Calculated properties

At the DFT-PBE level, F on the O site (F_{O}) (4-fold site) in M'-type YTaO4 (1-in-16 replacement) shows a substitution energy of 1.5 eV.